Calculated properties

At the r²SCAN+rVV10 level, a shorted capacitor of wurtzite Al0.67Sc0.33N (0001) between Pt(111) electrodes (8 cation planes thick, ordered alloy with zigzag chains of the rarer cation, fcc Pt strained to fit the film, single domain, with In in place of all the outermost cations at its top interface, polarized away from the top interface, at the interface that the polarization points toward) (remark: not checked against measurements; an interface reacted) shows an interface distance d from the film's terminal cations to the electrode's first atomic layer of 2.41 Å, an electrode rumpling (first atomic layer) of 0.13 Å, an areal charge density σ of the nearer electrode half from Bader analysis of -5.11 e/nm², a Bader atomic charge averaged over the film's outermost N atoms of -2.17 e and a max. height of film N above the film's terminating cation layer of -0.42 Å. At the r²SCAN+rVV10 level, a ferroelectric o-phase (Pca21) Hf0.5Zr0.5O2 (111) layer between two grounded Ru (0001) contacts (6 cation planes thick, ordered alloy, hcp Ru strained to fit the film, abrupt single-domain model, polarization counted from cubic fluorite, with In in place of all the outermost cations and 1/2 O removed for each outermost cation at its top interface, polarized away from the top interface, at the interface that the polarization points toward) (remark: not checked against measurements) shows an interface distance d from the film's terminal cations to the electrode's first atomic layer of 2.84 Å, an electrode rumpling (first atomic layer) of 0.16 Å, an areal charge density σ of the nearer electrode half from Bader analysis of -0.53 e/nm², a Bader atomic charge averaged over the film's outermost O atoms of -1.27 e and a max. height of film O above the film's terminating cation layer of 0.82 Å. According to r²SCAN+rVV10, a shorted capacitor of wurtzite Ga0.67Sc0.33N (0001) between C-ended TaC(111) electrodes (8 cation planes thick, ordered alloy with zigzag chains of the rarer cation, rock-salt TaC strained to fit the film, abrupt single-domain model, at the interface that the polarization points toward) (remark: not checked against measurements) has an interface distance d from the film's terminal cations to the electrode's first atomic layer of 2.10 Å, an electrode rumpling (first atomic layer) of 0.04 Å, an areal charge density σ of the nearer electrode half from Bader analysis of -4.23 e/nm², a Bader atomic charge averaged over the film's outermost N atoms of -1.67 e and a max. height of film N above the film's terminating cation layer of -0.60 Å. According to r²SCAN+rVV10, a shorted capacitor of wurtzite Al0.75Y0.25N (0001) between Zr-ended ZrN(111) electrodes (8 cation planes thick, ordered alloy with zigzag chains of the rarer cation, rock-salt ZrN strained to fit the film, abrupt single-domain model, at the interface that the polarization points away from) (remark: not checked against measurements) has an interface distance d from the film's terminal cations to the electrode's first atomic layer of 2.38 Å, an electrode rumpling (first atomic layer) of 0.02 Å, an areal charge density σ of the nearer electrode half from Bader analysis of 7.13 e/nm², a Bader atomic charge averaged over the film's outermost N atoms of -2.27 e and a max. height of film N above the film's terminating cation layer of 0.79 Å. At the r²SCAN+rVV10 level, a ferroelectric o-phase (Pca21) Hf0.5Zr0.5O2 (001) layer between two grounded W (110) contacts (8 cation planes thick, ordered alloy, bcc W strained to fit the film, abrupt single-domain model, polarization counted from cubic fluorite, with V in place of all the outermost cations and 1/2 O added for each outermost cation at its top interface, polarized toward the top interface, at the interface that the polarization points away from) (remark: not checked against measurements) shows an interface distance d from the film's terminal cations to the electrode's first atomic layer of 2.81 Å, an electrode rumpling (first atomic layer) of 0.23 Å, an areal charge density σ of the nearer electrode half from Bader analysis of 3.37 e/nm², a Bader atomic charge averaged over the film's outermost O atoms of -1.25 e and a max. height of film O above the film's terminating cation layer of 1.50 Å. At the r²SCAN+rVV10 level, a shorted capacitor of wurtzite Zn0.67Mg0.33O (0001) between N-ended VN(111) electrodes (8 cation planes thick, ordered alloy with zigzag chains of the rarer cation, rock-salt VN strained to fit the film, abrupt single-domain model, at the interface that the polarization points toward) (remark: not checked against measurements; an electrode reconstructed) shows an interface distance d from the film's terminal cations to the electrode's first atomic layer of 1.94 Å, an electrode rumpling (first atomic layer) of 0.04 Å, an areal charge density σ of the nearer electrode half from Bader analysis of -4.05 e/nm², a Bader atomic charge averaged over the film's outermost O atoms of -1.37 e and a max. height of film O above the film's terminating cation layer of -0.64 Å. According to r²SCAN+rVV10, a wurtzite Ga0.67Sc0.33N(0001) film sandwiched between N-terminated HfN(111) electrodes under short-circuit conditions (interface with P oriented into the electrode, 8 cation planes in the film, ordered zigzag chains of minority cations, film's in-plane lattice imposed on NaCl-type HfN, abrupt monodomain model) (remark: not checked against measurements; an electrode reconstructed) has an interface distance d from the film's terminal cations to the electrode's first atomic layer of 2.02 Å, an electrode rumpling (first atomic layer) of 0.01 Å, an areal charge density σ of the nearer electrode half from Bader analysis of -3.77 e/nm², a Bader atomic charge averaged over the film's outermost N atoms of -1.69 e and a max. height of film N above the film's terminating cation layer of -0.52 Å. At the r²SCAN+rVV10 level, a short-circuited Mo(110)/wurtzite Al0.67Sc0.33N(0001)/Mo(110) capacitor (8 cation planes thick, ordered alloy with zigzag chains of the rarer cation, bcc Mo strained to fit the film, abrupt single-domain model, with 1 N removed and 1 O added for each outermost cation at its top interface, polarized away from the top interface, at the interface that the polarization points toward) (remark: not checked against measurements) shows an interface distance d from the film's terminal cations to the electrode's first atomic layer of 2.58 Å, an electrode rumpling (first atomic layer) of 0.44 Å, an areal charge density σ of the nearer electrode half from Bader analysis of -3.21 e/nm², a Bader atomic charge averaged over the film's outermost N atoms of -2.21 e and a max. height of film N above the film's terminating cation layer of -0.32 Å. At the r²SCAN+rVV10 level, a shorted capacitor of polar (Pca21) Hf0.5Zr0.5O2 (001) between Au(110) electrodes (8 cation planes thick, ordered alloy, fcc Au strained to fit the film, abrupt single-domain model, polarization counted from cubic fluorite, at the interface that the polarization points away from) (remark: not checked against measurements; the electrode is strained by up to 6.0%; an electrode reconstructed; the film reconstructed here) shows an interface distance d from the film's terminal cations to the electrode's first atomic layer of 3.07 Å, an electrode rumpling (first atomic layer) of 0.45 Å, an areal charge density σ of the nearer electrode half from Bader analysis of 1.65 e/nm², a Bader atomic charge averaged over the film's outermost O atoms of -1.21 e and a max. height of film O above the film's terminating cation layer of 1.32 Å. At the r²SCAN+rVV10 level, the short-circuited WN/wz-ZnO/WN heterostructure (N-terminated electrodes, all layers (0001)-oriented) (8 cation planes thick, NiAs-type WN strained to fit the film, abrupt single-domain model, at the interface that the polarization points toward) (remark: not checked against measurements; an electrode reconstructed) shows an interface distance d from the film's terminal cations to the electrode's first atomic layer of 1.92 Å, an electrode rumpling (first atomic layer) of 0.20 Å, an areal charge density σ of the nearer electrode half from Bader analysis of -3.57 e/nm², a Bader atomic charge averaged over the film's outermost O atoms of -1.24 e and a max. height of film O above the film's terminating cation layer of -0.60 Å. At the r²SCAN+rVV10 level, the Rh(111)/Pca2_1-Hf0.5Zr0.5O2(111)/Rh(111) junction in short circuit (6 cation planes thick, ordered alloy, fcc Rh strained to fit the film, abrupt single-domain model, polarization counted from cubic fluorite, with 1/2 N added for each outermost cation at its top interface, polarized away from the top interface, at the interface that the polarization points away from) (remark: not checked against measurements) shows an interface distance d from the film's terminal cations to the electrode's first atomic layer of 3.19 Å, an electrode rumpling (first atomic layer) of 0.39 Å, an areal charge density σ of the nearer electrode half from Bader analysis of 3.93 e/nm², a Bader atomic charge averaged over the film's outermost N atoms of -0.83 e, a Bader atomic charge averaged over the film's outermost O atoms of -1.23 e and a max. height of film N above the film's terminating cation layer of 2.25 Å. According to r²SCAN+rVV10, a wurtzite Al0.67Sc0.33N(0001) film sandwiched between Ti-terminated TiN(111) electrodes under short-circuit conditions (8 cation planes thick, ordered alloy with zigzag chains of the rarer cation, rock-salt TiN strained to fit the film, abrupt single-domain model, with Sc in place of all the outermost cations at its top interface, polarized toward the top interface, at the interface that the polarization points away from) (remark: not checked against measurements; the electrode is strained by up to 5.6%) has an interface distance d from the film's terminal cations to the electrode's first atomic layer of 2.46 Å, an electrode rumpling (first atomic layer) of 0.08 Å, an areal charge density σ of the nearer electrode half from Bader analysis of 5.89 e/nm², a Bader atomic charge averaged over the film's outermost N atoms of -2.18 e and a max. height of film N above the film's terminating cation layer of 0.85 Å.